Computed values

HSE06 predicts that the neutral Ga_{Cu} defect in CuGa₃Pd₄Y₂ in P-4m2 (40 atoms per supercell) has a near-Fermi-level density of states (DOS, window half-width ≈ 0.4 eV) of 0.432 states/eV per atom.
HSE06 predicts that a neutral H interstitial in MgCdZnS3 in Cm (36-atom cell) has a calculated largest energy gap near the Fermi level of 1.806 eV, a calculated HOMO-LUMO gap of 0.858 eV, a total spin magnetic moment of the cell of 1 μ_B and a maximum spin magnetic moment on a single atom of 0.163 μ_B.